* Cl(0.25 ML)/Ru(0001): RPBE (remark: the added element's arrangement is assumed) work function 4.76 eV
* amorphous InGaZnO4, Ga atom (bonded to 4 O; 2.15 Å from the defect) at an O vacancy (charge +2; the missing O was bonded to 1 Ga and 2 Zn; nearest metals Zn at 1.9 Å, Ga at 2.1 Å, Zn at 2.6 Å, Zn at 2.8 Å and Zn at 3.3 Å): DFT (r2SCAN) (remark: such values missed their lab check; a learned potential made the glass) quadrupole coupling C_Q of ⁷¹Ga 35.4 MHz, field-gradient asymmetry η 0.09
* arsenic–lead neutral-atom pair in isolation, zero of energy at infinitely separated atoms, lowest electronic state obtained: scalar-relativistic PBE0 (remark: not checked against measurements) interaction energy (0.35 Å apart) 9307.8 eV, interaction energy (0.4 Å apart) 6430.9 eV, interaction energy (0.45 Å apart) 4545.9 eV, interaction energy (0.5 Å apart) 3241.4 eV, interaction energy (0.6 Å apart) 1729.0 eV, interaction energy (0.7 Å apart) 998.0 eV
* reaction Mo((CH3)3CN)2(N(CH3)2)2* + O* → Mo((CH3)3CN)2(CH3NCH2)(N(CH3)2)* + OH* on Mo(111): harmonic transition-state theory on optB88-vdW//rev-vdW-DF2 (remark: the same calculation in rev-vdW-DF2 missed its lab check on barriers) log10 of the forward rate constant in s⁻¹ (200 °C, per site at unit coverages) 6.9, log10 of the forward rate constant in s⁻¹ (300 °C, per site at unit coverages) 7.9, log10 of the forward rate constant in s⁻¹ (400 °C, per site at unit coverages) 8.6, log10 of the backward rate constant in s⁻¹ (300 °C, per site at unit coverages) 5.5
* pristine α-Al₂O₃(0001), intact adsorbed MoF6, at a coverage of 0.73/nm²: r2SCAN on r2SCAN+rVV10 geometries (remark: partly dissociated, with a bond stretched by over 18%; at best metastable, as a reacted form is lower; a bond of the surface opens) shift of the vacuum level by the adsorbate (relative to the adsorbate-free surface) 0.68 eV
* Si(001)-(2×1):H, reaction H* + H* → H2(g) (recombinative desorption) at the two atoms of one dimer (Ge-H and Ge-H), 2.36 nm² surface cell: r2SCAN+rVV10 zero-point correction to the activation barrier -0.12 eV, zero-point correction to the reaction energy (to the separated products) -0.14 eV
* amorphous SiOCN with 11% H (modelled as Si40O40N18C10H14), one NO molecule, at one cell's lowest site, centred 2.82 Å from the nearest atom of the undisturbed glass, closest contact O to H 2.72 Å: rev-vdW-DF2 on r2SCAN+rVV10 geometries (remark: not checked against measurements; the glass is a bond-switching model; the search can miss sites where the gas takes an electron or reacts) solution energy (from the free gas, negative if bound) -0.31 eV
* PF₃(ads) → PF₂(ads) + F(ads) on hexagonal MoSi₂(10-11) (Si termination): harmonic transition-state theory on rev-vdW-DF2 (remark: this method missed its lab check on barriers) log10 of the forward rate constant in s⁻¹ (200 °C) 8.4, log10 of the forward rate constant in s⁻¹ (300 °C) 9.2, log10 of the forward rate constant in s⁻¹ (400 °C) 9.7, log10 of the reaction probability per collision from the gas (300 °C) 0.0
* gaseous SbH2I, name: dihydridoiodoantimony: ωB97M-V//ωB97X-D3(BJ) I 5p share of the orbital emptied by vertical ionization 68 %, Sb 5p share of the orbital emptied by vertical ionization 18 %, H 1s share of the orbital emptied by vertical ionization 6 %, Sb 5s share of the orbital emptied by vertical ionization 6 %, root-mean-square radius of the orbital emptied by vertical ionization 2.1 Å
* (100) crystal plane of beta-phase ZrF₄, as a surface, ligand transfer F* + HCl → Cl* + HF, which hands Cl to a top Zr atom (originally bonded to 6 F), 1.54 nm² surface cell: r2SCAN+rVV10 zero-point correction to the activation barrier (from the adsorbed state) -0.06 eV, zero-point correction to the transition-state energy (relative to the separated reactants) 0.02 eV, zero-point correction to the adsorption energy before reaction 0.08 eV, zero-point correction to the reaction energy (from the separated reactants to the separated products) 0.05 eV
* amorphous 4:2:3 indium-gallium-zinc oxide, O atom (bonded to 2 In and 2 Ga; 3.08 Å from the defect) at an O vacancy holding one H (charge -1; as H on metal; the missing O was bonded to 1 In, 1 Ga and 1 Zn; nearest metals Zn at 1.8 Å, In at 1.8 Å, In at 2.8 Å, In at 2.9 Å and Ga at 3.1 Å): HSE06 on r2SCAN geometries (remark: such values missed their lab check; a learned potential made the glass; metals trap two of the electrons, and in HSE06 such forms are almost never as stable as charge +1; the sign means little, as η is near 1) quadrupole coupling C_Q of ¹⁷O 2.00 MHz
* coincidence interface of B20 CoSi(001) with bcc Ta(110), 6:15 lattice match, 1° rotation, strains of 2.7% and -3.2% in Ta: r2SCAN+rVV10 (remark: the same calculation in r2SCAN missed its lab check; an idealized interface; the interface was relaxed in a higher electronic state; its electronic or magnetic state is unsure) work of adhesion 4.41 J/m²
* monoclinic hafnium(IV) oxide, (v_O + v_O) complex, charge +1, spin 1/2, on the O site with 4 Hf at a mean 2.20 Å and the O site with 3 Hf at a mean 2.08 Å, about C1 symmetry, nucleus: Hf with 5 O at 2.03 to 2.23 Å, 3.43 Å from the atom with the most spin: r2SCAN on HSE06 geometries (remark: hardly checked against measurements for such a metal; the orbital term is left out, and may be large; the isotropic part lacks core polarization) isotropic ¹⁷⁷Hf hyperfine coupling a -13.6 MHz, axial ¹⁷⁷Hf hyperfine coupling b (A∥ = a + 2b) 7.93 MHz
* quartz (silicon(IV) oxide) (space group P3₂21, trigonal), (C_Si + v_Si) complex, charge -4, C1 symmetry, local vibrational mode: the highest of 2, mainly a stretch of O-C: DFT (r2SCAN) (remark: its lab check passed, but had no case like this; the structure may be metastable in r2SCAN) isotope shift of the harmonic wavenumber (¹³C in place of ¹²C at the defect's C) -44.7 cm-1, isotope shift of the harmonic wavenumber (¹⁸O in place of ¹⁶O at an O 1.20 Å from the defect's C) -33.3 cm-1
* β-Si₃N₄(0001) surface with 6.0 NH₂ groups and 6.0 NH groups per nm², etch step (*N)2(*NH)Si(CH3) + HF(g) + H2O(g) → (*N)2(*NH)SiF + CH4(g) + H2O(g) (HF replacing CH3, with H2O as the proton's relay), 1.50 nm² surface cell: r2SCAN+rVV10 change in the cell's outward dipole (after the step, with any gaseous product gone, from the surface before the step) -0.17 e Å
* hydroxylated (0001)-oriented wurtzite ZnO surface with 5.6 × 10¹⁴ bridging OH/cm², band of the bend of OH bonded to three Zn (the lower in wavenumber of 2 such; one mode per cell) at the reacting site before the step O-H* + SiMe3(NMe2) → O-SiMe3* + HNMe2, cell area 1.1 nm²: rev-vdW-DF2 (remark: not checked against measurements; the slab has an unscreened polarization field; less sure, as it couples to atoms that were held) infrared intensity (per cell, field normal to the surface) 0.0 km/mol
* one Sb atom on a defect-free, freestanding hexagonal SiO₂ bilayer, at the relaxed adatom position: r2SCAN+rVV10 (remark: this method missed its lab check) distance from the sheet's mid-plane 5.08 Å
* diamond cubic elemental silicon (space group Fd-3m, cubic), Rhᵢ, charge 0, spin 1/2, about C2v symmetry, nucleus: Si with 4 Si at 2.35 to 2.36 Å, 4.53 Å from the atom with the most spin, mean of 4 alike: DD-PBE0 on HSE06 geometries (remark: sensitive to the k-mesh) net spin on the atom (in its Voronoi cell) 0.017 electrons
* TS1 structure on the aqueous-phase pathway for Si–O scission of Si(OH)₃-OSiH₃ (a molecular model of SiO₂) by the OH⁻ anion, no further explicit waters, etchant at 1 mol/L, associative path; at this point: Si-O forms: ωB97M-V/SMD//B3LYP-D4 Si-O Wiberg bond order (bond to the leaving group) 0.66, intrinsic atomic orbital charge on the central Si 1.90 e, intrinsic atomic orbital charge on the leaving O -1.03 e, Si-O Wiberg bond order (forming bond) 0.20
* amorphous In-Zn-O with In:Zn = 1:3, In atom (neighbours O at 2.14, 2.17, 2.17, 2.23, 2.30 and 2.35 Å; nearest metal Zn at 3.06 Å; 4.6 Å from the defect) at an O vacancy (charge +1; the missing O was bonded to 1 In and 3 Zn; nearest metals Zn at 1.9 Å, Zn at 1.9 Å, Zn at 2.5 Å, In at 2.6 Å and In at 3.3 Å): HSE06 on r2SCAN geometries (remark: not checked against measurements; a learned potential made the glass; it may ionize in a larger cell; this method's Ga and In couplings were 30 to 70% too small in two measured radicals; the isotropic part lacks core polarization; this form is never the stable one in HSE06) isotropic ¹¹⁵In hyperfine coupling 69.9 MHz, principal ¹¹⁵In hyperfine value (smallest in size) 69.1 MHz, principal ¹¹⁵In hyperfine value (middle in size) 69.4 MHz, principal ¹¹⁵In hyperfine value (largest in size) 71.1 MHz
* beta-gallium sesquioxide (space group C2/m, monoclinic), Bi_Ga, ground-state configuration in each charge state: hybrid DFT (HSE06) (remark: the supercell may bias an open shell's anisotropy; not checked against measurements) transition level above the valence band top at a hydrostatic volume change of -1.5% (+2/+1) 2.067 eV, transition level above the valence band top at a hydrostatic volume change of +1.5% (+2/+1) 1.965 eV, transition level above the valence band top at -2% biaxial strain in the (001) plane (+2/+1) 2.150 eV, transition level above the valence band top at +2% biaxial strain in the (001) plane (+2/+1) 1.787 eV, transition level above the valence band top at -1% strain under uniaxial stress along [100] (+2/+1) 2.040 eV, transition level above the valence band top at +1% strain under uniaxial stress along [100] (+2/+1) 1.989 eV
* rutile tin(IV) oxide, Sb_Sn, q = +1: DFT (PBEsol) on-site force constant of Sb (softest direction) 26.8 eV/Å², on-site force constant of Sb (intermediate direction) 30.8 eV/Å², on-site force constant of Sb (stiffest direction) 40.3 eV/Å²
* electron-impact dissociative attachment of Ni(O)H gas forming NiH and O⁻: B2GP-PLYP-D3(BJ)//ωB97X-D3(BJ) (remark: not checked against measurements; a ground state's spin is unsure; spin-contaminated) thermochemical threshold energy at 0 K 1.75 eV
* freestanding (112)-oriented tetragonal ZrO₂ (P42/nmc) thin film with a thickness of 8 cation layers, (a, b, c) = (3.6, 3.6, 5.2) Å for indexing, bare slab in a (2 × 1) simulation cell: one-shot HSE06 on r2SCAN+rVV10 orbitals and geometries (remark: not checked against measurements; it may have no barrier to the lower form; only metastable; the k-mesh can miss a band edge) ionisation energy (mean of both faces) 7.06 eV, electron affinity (mean of both faces) 1.92 eV, computed band gap (counting any surface states) 5.14 eV
* zinc blende gallium monoarsenide, O_As, charge 0, spin 1/2, about C3v symmetry, nucleus: As with 4 Ga at 2.45 to 2.46 Å, 10.08 Å from the atom with the most spin, mean of 3 alike: DD-PBE0 on HSE06 geometries (remark: this charge is never the stable one; the sign means little, as η is near 1) quadrupole coupling eQVzz/h of ⁷⁵As -2.32 MHz
* In–P bond cleavage in In(OH)₂(H₂O)-PH₂ (InP cluster model) by acetic acid in aqueous solution, 3 added explicit waters, c(etchant) = 1 mol/L, via initial addition of the new group to the metal: ωB97M-V/SMD//B3LYP-D4 (remark: this method missed its lab check; includes the metal's uptake of water; the metal may hold too few waters) Gibbs energy of the third intermediate relative to the separated reactants (with the bond whole and a new group other than water on the metal, 25 °C) -3.7 kJ/mol, Gibbs energy of the product complex relative to the separated reactants (25 °C) -2.3 kJ/mol
* B interstitial at the Σ3 (112)[1-10] symmetric tilt grain boundary of CsCl-type RuAl, solute coverage of 1.15 nm⁻²: DFT (PBEsol) (remark: not checked against measurements) segregation energy from the same sort of site in bulk RuAl (negative if bound) (most stable site) -1.36 eV
* a-Al₂O₃ on a-In₃GaZn₂O₈, Al atom (bonded to 5 O at 1.79 to 1.94 Å; 2.3 Å from the defect's centre; 5.5 Å into the amorphous Al2O3 from the interface) at an O vacancy (charge 0; 4.2 Å into the amorphous Al2O3 from the interface) in a stack: hybrid DFT (HSE06) (remark: one small model of the interface) intrinsic-atomic-orbital (IAO) charge of Al (ground state) 1.25 e
* reaction TaF₅(g) + SiHCl₃(g) → Ta(SiCl₃)F₄(g) + HF(g): ωB97X-D3(BJ) activation entropy at 298 K and 1 bar (from separated reactants, singlet path) -171.6 J/(mol K), zero-point contribution to the activation enthalpy (from separated reactants, singlet path) -1.3 kJ/mol
* the reaction Sc(Cp)* → Sc(cyclo[CCHCHCHCH])* + H* on Al/Sc-terminated Al3Sc(111): harmonic transition-state theory on rev-vdW-DF2 (remark: this method missed its lab check on barriers) log10 of the forward rate constant in s⁻¹ (200 °C) 2.2, log10 of the forward rate constant in s⁻¹ (300 °C) 4.0, log10 of the forward rate constant in s⁻¹ (400 °C) 5.3, log10 of the backward rate constant in s⁻¹ (300 °C, per site at unit coverages) 4.8
* decomposition of chemisorbed or physisorbed CH₂NH₂ to surface-bound CH₂NH and H on N/Ti-terminated TiN(100): harmonic transition-state theory on RPBE//rev-vdW-DF2 log10 of the forward rate constant in s⁻¹ (200 °C) -0.5, log10 of the forward rate constant in s⁻¹ (300 °C) 1.7, log10 of the forward rate constant in s⁻¹ (400 °C) 3.2, log10 of the backward rate constant in s⁻¹ (300 °C, per site at unit coverages) 5.3
* amorphous In-Ga-Zn oxide (In:Ga:Zn = 5:1:6), O atom (neighbours Zn at 2.00 Å (which has 4 O), In at 2.08 Å (5 O), Zn at 2.10 Å (4 O), In at 2.13 Å (6 O); 3.52 Å from the defect) at interstitial H (charge -1; as H on metal; nearest metals Zn at 1.7 Å, In at 2.0 Å, In at 2.6 Å, Zn at 3.0 Å and Ga at 3.1 Å): HSE06 on r2SCAN geometries (remark: such values missed their lab check; a learned potential made the glass; usually not the lowest form at this charge) quadrupole coupling C_Q of ¹⁷O 3.45 MHz, field-gradient asymmetry η 0.48